[CCSD(T)//PBE0-D3(BJ)] gas-phase reaction ZrH → Zr + H (remark: not checked against measurements; spin-orbit coupling is treated only roughly; a ground state's spin is unsure): reaction enthalpy for bond cleavage at 298 K = 232.4 kJ mol⁻¹
[ωB97M(2)//PBE0-D3(BJ)] gas-phase reaction In(OiPr)3 → In(OiPr)2 + OiPr (remark: not checked against measurements): reaction enthalpy for bond cleavage at 298 K = 313.7 kJ mol⁻¹
[ωB97M-V//PBE0-D3(BJ)] gas-phase reaction AlCl3(C2H4) → AlCl3 + C2H4 (remark: this method missed its lab check): reaction enthalpy for bond cleavage at 298 K = 56.0 kJ mol⁻¹, ΔG (298 K, 1 bar) = 17 kJ mol⁻¹, ΔG (500 K, 1 bar) = -11 kJ mol⁻¹, ΔG (700 K, 1 bar) = -38 kJ mol⁻¹
[CCSD(T)//PBE0-D3(BJ)] the gas-phase reaction SiEtF3 → SiF3 + Et: reaction enthalpy for bond cleavage at 298 K = 408.9 kJ mol⁻¹
[CCSD(T)//PBE0-D3(BJ)] the gas-phase reaction W(O)H4 → W(O)H3 + H (remark: not checked against measurements): reaction enthalpy for bond cleavage at 298 K = 271.3 kJ mol⁻¹
[PBE0-D3(BJ)] gas-phase reaction SiMe3(Me-amd) → SiMe2(Me-amd) + Me, Me-amd: N,N'-dimethylacetamidinato: reaction enthalpy for bond cleavage at 298 K = 335.8 kJ mol⁻¹, ΔS(298 K, 1 bar) for the reaction = 159 J/(mol K)
[CCSD(T)//PBE0-D3(BJ)] gas-phase reaction Al(NH2)2(NMe2) → Al(NH2)(NMe2) + NH2 (remark: not checked against measurements): reaction enthalpy for bond cleavage at 298 K = 444.9 kJ mol⁻¹
[ωB97M-V//PBE0-D3(BJ)] gas-phase reaction SeCl(OSiMe3) → SeCl + OSiMe3 (remark: not checked against measurements): reaction enthalpy for bond cleavage at 298 K = 274.6 kJ mol⁻¹, ΔG (298 K, 1 bar) = 226 kJ mol⁻¹, ΔG (500 K, 1 bar) = 192 kJ mol⁻¹, ΔG (700 K, 1 bar) = 157 kJ mol⁻¹